Calculated properties

r2SCAN predicts that LaSbSiO6 in P-31c has a computed band gap of 4.76 eV. vdW-DF-cx predicts that Tl2NbS2 in P63/mmc has a computed band gap of 0.00 eV. HSE06 gives Al₆Sb₄O₁₅ in P3 a computed band gap of 4.24 eV. r2SCAN+U gives CuBiO₂ in P2₁/c (non-spin-polarized) a computed band gap of 1.77 eV. HSE06 predicts that SnP2O7 in P21/c has a computed band gap of 6.25 eV. r2SCAN predicts that AlAg₂BTe₄ in I-4 has a computed band gap of 1.59 eV. HSE06 gives PbRe₂O₈ (lead(II) perrhenate) in P-3 a computed band gap of 4.89 eV. HSE06 gives Ga₂CuAsS₂ in I-4m2 a computed band gap of 1.14 eV.